First-principles data

When BaYbCu2Se2F2 in P4mm, tetragonal is calculated with SevenNet-l3i5 (machine-learned potential), the formation enthalpy is -2.07 eV atom⁻¹.
When CdSc2CSn in P4/mmm, tetragonal is calculated with BEEF-vdW, the formation enthalpy is -0.33 eV atom⁻¹.
We ran PET-OMat-S (machine-learned potential) on PdAg2Sn4 in R-3m, rhombohedral and found that its formation enthalpy is -0.10 eV atom⁻¹.
We ran DFT (PBEsol) on TaInF3 in Pm-3m, cubic (remark: doubtful: a missing or small moment may come from starting with too little spin, or none) and found that its formation enthalpy is -1.46 eV atom⁻¹.